Computed values

crystal & space group & theory & remark & result \\
\hline
K2Mn2O3 & No. 14 & r²SCAN+U & - & bulk over shear modulus 2.74; longitudinal sound speed 5.35 km/s; transverse sound speed 2.65 km/s; mean sound speed 2.98 km/s; Debye temperature 352 K; minimum lattice thermal conductivity 0.94 W/(m K) \\
Sr2RhCu3As4 & No. 115 & r2SCAN meta-GGA & - & reflectance (450 nm) 34 %; reflectance (550 nm) 42 %; reflectance (633 nm) 53 %; reflectance (650 nm) 54 % \\
Hf3Mn2Si3 & No. 63 & r2SCAN meta-GGA & metallic, and in good metals electrons carry most of the heat & bulk over shear modulus 1.51; longitudinal sound speed 5.21 km/s; transverse sound speed 3.09 km/s; mean sound speed 3.42 km/s; Debye temperature 404 K; minimum lattice thermal conductivity 1.0 W/(m K) \\
Hf2ZrIr & P4/mmm & r2SCAN meta-GGA & - & absorption of a small sphere in water (400 to 700 nm) 16 μm²/μm³; absorption of a small sphere in water (700 to 1350 nm) 4.8 μm²/μm³ \\
Li2NbS3 & No. 2 & r²SCAN + SOC & - & valence spin splitting 0.00 meV; valence spin splitting coefficient α 0.00 eV Å; conduction spin splitting 0.00 meV; conduction spin splitting coefficient α 0.00 eV Å \\
C17H17NO2S & No. 4 & r²SCAN+rVV10 & - & volume 8.9 Å³ per atom \\
Au2CuGa & Amm2 & r2SCAN meta-GGA & - & states at Fermi level with spin-orbit coupling 0.26 per eV per atom \\
La2FePdN & No. 123 & r2SCAN meta-GGA & - & magnetic moment 0.00 μB per atom \\
Tl3CeCl7 & Cm & r²SCAN+rVV10 & - & nearest neighbours (Ce–Cl) 2.65 Å; nearest neighbours (Tl–Cl) 3.05 Å \\
NbAs & No. 62 & r2SCAN meta-GGA & - & interband ε2 (3 eV) 15; interband ε2 (5 eV) 14 \\
AgCuCdGeSe4 & No. 82 & r²SCAN+rVV10 & - & elastic constant (C16) -0.9 GPa \\
RhPd2Pt9 & P4/mmm & r2SCAN meta-GGA & - & bulk modulus 246 GPa \\
ScRuRhAl & No. 216 & r2SCAN meta-GGA & - & electrons per atom (filled shells, Sc 3d) 1.8; band centre from the Fermi level (filled shells, Sc 3d) -2.38 eV; electrons per atom (filled shells, Ru 4d) 7.6; band centre from the Fermi level (filled shells, Ru 4d) -1.75 eV; electrons per atom (filled shells, Rh 4d) 8.4; band centre from the Fermi level (filled shells, Rh 4d) -2.50 eV \\
MnNb4Te8 & No. 194 & HSE06 hybrid DFT & - & theoretical band gap 0.00 eV \\
TeSe2 & No. 166 & r²SCAN+rVV10 & - & gap slope with pressure -64.9 meV/GPa; theoretical gap slope with log volume 1.35 eV; theoretical least direct gap slope with log volume 2.89 eV; hydrostatic bulk modulus 20.8 GPa \\
Cu9Ga2Al & P4/mmm & r2SCAN meta-GGA & - & interband ε2 (0.5 eV) 46; interband ε2 (0.75 eV) 11; interband ε2 (1 eV) 4.2; interband ε2 (1.25 eV) 2.5; interband ε2 (1.5 eV) 2.7; interband ε2 (2 eV) 7.4 \\
TlPb2PuBr8 & No. 10 & r²SCAN+rVV10 & - & site moments (Pu) 4.80 μB \\
Sr4In2Ga & No. 166 & r2SCAN meta-GGA & - & mean Bader charge (Sr) 1.25 e; mean Bader charge (In) -1.94 e; mean Bader charge (Ga) -1.12 e \\
Mg15Al & No. 187 & r2SCAN meta-GGA & - & bulk modulus 42 GPa \\
La6Rh2IrPt & No. 146 & r2SCAN meta-GGA & - & wavelength (dip in reflectance) 570 nm; reflectance (dip in reflectance) 43 % \\
KNaFe2Cl8 & No. 12 & r²SCAN+U+rVV10 shifted to the HSE06 gap & - & onset of direct absorption at 1 per μm 3.74 eV; theoretical onset above band gap 0.07 eV; onset of direct absorption at 10 per μm 3.88 eV; direct absorption at 589 nm 0.00 per μm; efficiency of an ideal solar cell 0.5 μm thick by direct absorption 0.4 % \\
Sr2SnSbSe5 & Cmc21 & r²SCAN+rVV10 & - & volume 28.3 Å³ per atom \\
ScZrZn4 & F-43m & r2SCAN meta-GGA & - & magnetic moment 0.33 μB per atom \\
MgZnAl4 & Pmmm & r2SCAN meta-GGA & - & mean Bader charge (Mg) 1.50 e; mean Bader charge (Zn) -0.56 e; mean Bader charge (Al) -0.24 e \\
YNi3AlB & No. 191 & r2SCAN meta-GGA & - & theoretical band gap 0.00 eV \\
Nb14WFe & No. 123 & r2SCAN meta-GGA & - & volume 17.4 Å³ per atom \\
C21H44LiN3Si2 & P1 & r²SCAN+rVV10 shifted to the HSE06 gap & - & refractive index at 589 nm (at 53° from a) 1.61; refractive index at 589 nm (at 11° from c) 1.61; refractive index at 589 nm (at 35° from b) 1.62 \\
Am(H2SO4)2(HSO4)2 & No. 2 & r²SCAN+rVV10 & - & formation energy -1.45 eV per atom \\
YAu2Zn & No. 166 & r2SCAN meta-GGA & - & states at Fermi level with spin-orbit coupling 0.46 per eV per atom \\
alpha-NaSbS2 & - & r2SCAN meta-GGA & - & field gradient Vzz (Na) 0.23 ×10²¹ V/m²; field gradient's asymmetry (Na) 0.81; quadrupole coupling size (Na) 0.584 MHz; highest NQR line (Na) 0.322 MHz; field gradient Vzz (Sb) -24.5 ×10²¹ V/m²; field gradient's asymmetry (Sb) 0.80 \\
Ru2Rh & No. 8 & r2SCAN meta-GGA & - & resistivity times mean free path along worst axis 7.50 ×10⁻¹⁶ Ω m² \\
BaAgCuF6 & No. 149 & r2SCAN meta-GGA & - & formation energy -2.42 eV per atom \\